Computed values

Pnma NiSi(111) on Fm-3m TiN(100) / r²SCAN+rVV10 / W_sep 2.17 J/m^2 / shortest film–substrate distance 1.85 angstrom / interfacial contact potential 1.67 eV
Fm-3m Pd(100) on P63/mmc CrSb(10-10) / r²SCAN+rVV10 / W_sep 3.11 J/m^2 / shortest film–substrate distance 2.51 angstrom / interfacial contact potential 0.15 eV
rhombohedral Pt₂Te₃(0001) grown on cubic K₂Pt(111) / r²SCAN+rVV10 (remark: this method failed a lab check: work of separation) / W_sep 0.33 J/m^2
β-W(110) grown on tetragonal AlInAs₂(100) [zincblende (110)] / r²SCAN+rVV10 (remark: this method failed a lab check: work of separation) / W_sep 3.20 J/m^2
La(111) on top of ScN(001) (rock salt structure) / r²SCAN+rVV10 (remark: this method failed its lab check) / W_sep 1.51 J/m^2 / W_adh (upper limit 2 × metal surface energy) 1.51 J/m^2 / θ_c 40 degrees
orthorhombic CrSBr(001) grown on cubic Ge(110) / r²SCAN+rVV10 / W_sep 0.25 J/m^2 / shortest film–substrate distance 3.49 angstrom / interface dipole (ID) 0.95 eV
cubic ZrOS(110) grown on spinel Mg₂GeO₄(110) / r²SCAN+rVV10 / W_sep 2.30 J/m^2 / shortest film–substrate distance 1.94 angstrom / interface dipole (ID) 0.29 eV
P63/mmc Ti2AlN(10-10) on R-3m MgCN2(01-12) / r²SCAN+rVV10 (remark: this method failed a lab check: work of separation) / W_sep 0.53 J/m^2
cubic Sc₄C₃(110) grown on tetragonal LaOF(100) / r²SCAN+rVV10 / W_sep 1.80 J/m^2 / shortest film–substrate distance 1.97 angstrom / interface dipole (ID) 0.40 eV
Pm-3m RuAl(100) on P-42m AgIn5Se8(001) / r²SCAN+rVV10 (remark: this method failed a lab check: work of separation) / W_sep 2.95 J/m^2
K(110) on top of Ti-terminated TiB₂(0001) (aluminium diboride structure) / r²SCAN+rVV10 / W_sep 1.15 J/m^2 / W_adh (upper limit 2 × metal surface energy) 0.26 J/m^2 / θ_c 0 degrees / interface distance d_int 3.26 angstrom
rhombohedral Ti₅Al₂C₃(0001) grown on cubic HfO₂(111) / r²SCAN+rVV10 (remark: this method failed a lab check: work of separation) / W_sep 2.08 J/m^2